Calculated properties

wurtzite AlN alloyed with Ca and Hf at 25% and 25% of the cation sites, respectively, stress-free, one quasi-random Al24Ca12Hf12N48 cell, single domain by HSE06 (remark: not checked against measurements) → elastic tensor component C11 230 GPa, elastic tensor component C12 129 GPa, elastic tensor component C13 107 GPa, elastic tensor component C33 147 GPa, elastic tensor component C44 79 GPa
the gas-phase protolysis Rh(CH2CHCH2)(CO)2 + CH3OH → Rh(CH3O)(CO)2 + CH3CHCH2 by transition-state theory with Eckart tunneling on PW6B95-D3(BJ)//ωB97X-D3(BJ) (remark: the same calculation in ωB97M-V missed its lab check on rates) → log10(k∞/cm³ molecule⁻¹ s⁻¹) at 100 °C -23.6, log10(k∞/cm³ molecule⁻¹ s⁻¹) at 200 °C -21.7, log10(k∞/cm³ molecule⁻¹ s⁻¹) at 300 °C -20.4, log10(k∞/cm³ molecule⁻¹ s⁻¹) at 400 °C -19.4
Li2PtSb (space group F-43m) by r2SCAN + Boltzmann transport with electron-phonon scattering (remark: this method missed its lab check on Hall coefficients for a constant mean free path) → normal Hall coefficient at 295 K (low field, negative for n-type conduction) 2.41 ×10⁻¹⁰ m³/C, lattice-scattering-limited Hall mobility at 295 K 15 cm² V⁻¹ s⁻¹
non-crystalline Ga2O3, O atom (bonded to 3 Ga; 3.04 Å from the defect) at an O vacancy holding one H (charge -1; as H on metal; the missing O was bonded to 3 Ga; nearest metals Ga at 1.6 Å, Ga at 1.9 Å, Ga at 2.4 Å, Ga at 3.2 Å and Ga at 3.5 Å) by r2SCAN (remark: not checked against measurements; a learned potential made the glass; metals trap two of the electrons, and in HSE06 such forms are almost never as stable as charge +1; without the cell's charged background, about 0.2 eV higher per unit of positive charge; with the core hole its sign may differ) → O 1s binding energy shift without final-state effects, relative to the O average in the defect-free film -0.46 eV, O 1s BE shift (initial state only, same atom, defective minus pristine) 0.08 eV
IGZO (space group P2/m), F_i–Al_Ga center, Ga and Zn ordered in rows, charge 0, spin 1/2, about C1 symmetry, nucleus: In with 6 O at 2.14 to 2.25 Å, 4.94 Å from the atom with the most spin by PBEsol on HSE06 geometries (remark: the sign means little, as η is near 1) → quadrupolar coupling constant CQ of ¹¹⁵In -161 MHz
bare TiN(100), tetrakis(dimethylamido)hafnium adsorbed on a full inhibitor layer of aniline (bound by aniline → C6H6N* + ½ H2; 4.5 per nm²), 1.78 nm² cell by optB88-vdW//r2SCAN+rVV10 (remark: not checked against measurements; its electronic state is in doubt) → non-dissociative adsorption energy (negative if bound) -0.86 eV
one nitrogen atom introduced into the amorphous Ta36Si14N50 structure, mean over cells, at the highest saddle of the easiest endless path by r2SCAN (remark: a learned potential made the glass) → distance from N to the nearest host atom 1.86 Å, coordination number of N 4
molybdenum (space group Im-3m), substrate-free layer, 1.1 nm thick, parallel to the (100) plane, 7 atomic layers, with 10.1 H atoms/nm² adsorbed in an ordered layer on the top face, 300 K, current along [011] by r2SCAN (remark: not checked against measurements; for the clean film: magnetic here, unlike the bulk, perhaps spuriously; for the clean film: functionals differ widely on its moments) → ballistic conductance normalized to the clean-film value in the same crystallographic direction 0.951